According to HSE12, Ta3Ti3C4Si2 in P-3m1 has a D(E) averaged from about 0.4 eV below to about 0.4 eV above E_F of 0.260 states/eV per atom. According to HSE06, magnesium on the tantalum site (Mg(Ta)) in Ta2Si in I4/mcm (1/16 substitution) has a ΔE_sub of 1.69 eV. At the rVV10 level, a two-dimensional crystal of SbSeO in C2 (1L) shows an ionization potential of 4.98 eV. At the r2SCAN level, Si substituting for In in InPS2Se2 in P1 (1 in 6) shows a ΔE_sub of 1.82 eV. According to MACE-MPA-0+D3(BJ) (machine-learned potential), a neutral Se-on-Te antisite (site 1 of 2) in In3GaTe2Se2 in R3m (32-atom cell, from the pure elements) has a defect formation energy of -0.51 eV. According to MACE-MPA-0 (machine-learned potential), the (110) surface of CdSn3Te4 in P4/mmm (6.2 Å film) has a surface energy γ of 0.11 J/m2. According to LDA, Sr3Al11 in Immm has a D(E) averaged from about 0.4 eV below to about 0.4 eV above E_F of 0.399 states/eV per atom. At the BEEF-vdW level, A15 Nb3Ge shows a D(E) averaged from about 0.4 eV below to about 0.4 eV above E_F of 1.112 states/eV per atom.